compound, space group, case, theory, density of states N(E) averaged over approximately EF ± 0.4 eV [states/eV per atom], spin polarization around the Fermi energy [%], total spin moment per cell [μB], maximum local spin moment [μB]
Cu2WO5, C2/m, "N substituting for O (4-fold site), 1 in 20", PBEsol, 0.303, -13.63, 1.048, 0.490